First-principles data

When CsRb (space group P2$_1$/m) is calculated with PET-MAD-S 1.6 (machine-learned potential), the energy of formation is 0.00 eV per atom.

We ran PBEsol+U on HfTiO$_4$ (space group I$\bar{4}$m2) and found that its volume is 12.8 Å³ per atom.